DFT results

1. amorphous Si3N4 with areal densities of 4.3 × 10¹⁴ NH2/cm² and 4.3 × 10¹⁴ NH/cm², Ga atom (bonded to 3 C, and to N of the surface) of intact adsorbed GaMe3, coverage = 0.86/nm2: HSE06 ΔSCF on r2SCAN+rVV10 geometries (remark: its lab check passed, but had no case like this; one small patch, and a learned potential made the glass; the surface is metastable, as it has a lower form; its calibration, in a metal, may not carry over) Ga 2p3/2 binding energy (referenced to the vacuum level of the adsorbate-free surface, calibrated to one measured line) 1120.23 eV
2. LiAg2Al in Fm-3m: r2SCAN (remark: not checked against measurements) Al-p fraction of the projected DOS at the Fermi energy 56 %
3. Ir(111)-(2×2)-O (θ = 1/4, fcc sites), C atom (bonded to H, N and C; one of 2 alike) of intact adsorbed pyridine, coverage = 0.98/nm2: r2SCAN ΔSCF on r2SCAN+rVV10 geometries (remark: its lab check passed, but had no case like this; at best metastable, as a reacted form is lower) C 1s BE (vs. E_F, one-point calibration to experiment) 284.91 eV
4. gaseous YCl2Br⁺, doublet, cation of: bromodichloroyttrium: ωB97X-D3(BJ) harmonic vibrational frequency of mode 1 of 6 (ascending order) 46 1/cm, harmonic vibrational frequency of mode 2 of 6 (ascending order) 67 1/cm, harmonic vibrational frequency of mode 3 of 6 (ascending order) 165 1/cm, harmonic vibrational frequency of mode 4 of 6 (ascending order) 211 1/cm, harmonic vibrational frequency of mode 5 of 6 (ascending order) 355 1/cm, harmonic vibrational frequency of mode 6 of 6 (ascending order) 435 1/cm
5. gas-phase dissociative ionization e⁻ + SiEtCl → SiEt⁺ + Cl + 2 e⁻: ωB97M-V//ωB97X-D3(BJ) (remark: not checked against measurements) 0 K thermochemical limit for the reaction 11.22 eV
6. 2H-WS2 in P63/mmc, Cl on S's site next to a vacancy of S, 2H polytype, at the measured lattice, charge -1, atom: W with 4 S at 2.37 to 2.39 Å and 1 Cl at 2.43 Å, 2.4 Å from the defect: r2SCAN ΔSCF (remark: such values missed their lab check, which had only other elements) ΔE_B(W 4f) relative to the perfect crystal -1.09 eV, initial-state component of the tungsten 4f XPS chemical shift, referenced to the defect-free host -0.95 eV, core-hole screening component of the tungsten 4f XPS chemical shift vs. the defect-free crystal -0.14 eV
7. the aqueous cleavage of the Si-O bond of Si(OH)F2-OSi(OH)3 (a cluster model of SiO2) by HF, 3 further explicit waters, etchant at 1 mol/L, associative path: r2SCAN-D4/SMD//B3LYP-D4 (remark: this method missed its lab check) ΔG_RC relative to isolated reactants (T = 25 °C) -1.9 kJ mol⁻¹, relative Gibbs energy of TS1 (Si-F formation, 25 °C, separated reactants taken as zero) 24.2 kJ mol⁻¹, ΔG for forming the first intermediate, an adduct, from the separate reactants at 25 °C -0.2 kJ mol⁻¹, Gibbs energy ΔG of transition state 2 (transfer of hydrogen) relative to the infinitely separated reactants at 25 °C 18.5 kJ mol⁻¹, relative Gibbs energy of the adduct INT2 (25 °C, separated reactants as zero) 19.2 kJ mol⁻¹, Gibbs free energy of the product complex relative to the separated reactants at 25 °C 9.6 kJ mol⁻¹
8. in-layer Si interstitial defect in free-standing ML 2H-MoSe2: HSE06 (remark: the same atoms are lower as another defect; not checked against measurements) formation energy when neutral (from diamond-structure Si) 3.02 eV